Computed values

Ir (space group No. 225), (111) cleavage with Be replacing Ir atoms at the fracture plane, 3.91 Be per nm² or 1 per 4 primitive cells of the plane, neutral cell, cut between atomic planes 2.22 Å apart by DFT-r2SCAN -> rigid separation energy (at a rigid opening of 0.25 Å) 0.542 J/m², rigid separation energy (at a rigid opening of 0.45 Å) 1.344 J/m², rigid separation energy (at a rigid opening of 0.65 Å) 2.169 J/m², rigid separation energy (at a rigid opening of 0.9 Å) 3.056 J/m², rigid separation energy (at a rigid opening of 1.4 Å) 4.227 J/m², rigid separation energy (at a rigid opening of 2.2 Å) 4.983 J/m²
NTi (space group No. 225), (100) cleavage with Cl replacing N atoms at the fracture plane, 2.79 Cl per nm² or 1 per 4 primitive cells of the plane, neutral cell, cut between atomic planes 2.12 Å apart, with Ti and N outermost on both sides by DFT-r2SCAN -> rigid separation energy (at a rigid opening of 0.25 Å) 0.390 J/m², rigid separation energy (at a rigid opening of 0.37 Å) 0.696 J/m², rigid separation energy (at a rigid opening of 0.45 Å) 0.904 J/m², rigid separation energy (at a rigid opening of 0.65 Å) 1.384 J/m², rigid separation energy (at a rigid opening of 0.9 Å) 1.837 J/m², rigid separation energy (at a rigid opening of 1.4 Å) 2.357 J/m²